Simulation summary

When K2Ni3Se4 (space group Fddd) (temperature: 600, doping: 19) is calculated with r2SCAN with spin-orbit coupling, the m*_cond (10¹⁹ electrons/cm³, 600 K) is 1.36 m_e, the peak thermoelectric power factor (PF) for electrons at 600 K with a constant relaxation time of 10 fs is 30.7 μW/(cm K²), the (S²σ)_max for electron doping along the highest-PF axis (CRTA, τ = 10 fs, T = 600 K) is 40.5 μW/(cm K²), the transport effective mass at a hole density of 10¹⁹ cm⁻³ and 600 K is 1.78 m_e, the p-type power factor maximised over carrier concentration at 600 K for a 10 fs scattering time is 22.3 μW/(cm K²) and the maximum p-type power factor along the best axis at 600 K (τ = 10 fs) is 34.8 μW/(cm K²).

When Rb3Ag3P2 (space group R-3m) (temperature: 600, doping: 19) is calculated with r2SCAN with spin-orbit coupling, the m*_cond (10¹⁹ electrons/cm³, 600 K) is 0.42 m_e, the peak thermoelectric power factor (PF) for electrons at 600 K with a constant relaxation time of 10 fs is 32.7 μW/(cm K²), the (S²σ)_max for electron doping along the highest-PF axis (CRTA, τ = 10 fs, T = 600 K) is 35.9 μW/(cm K²), the transport effective mass at a hole density of 10¹⁹ cm⁻³ and 600 K is 1.65 m_e, the p-type power factor maximised over carrier concentration at 600 K for a 10 fs scattering time is 36.5 μW/(cm K²) and the maximum p-type power factor along the best axis at 600 K (τ = 10 fs) is 45.0 μW/(cm K²).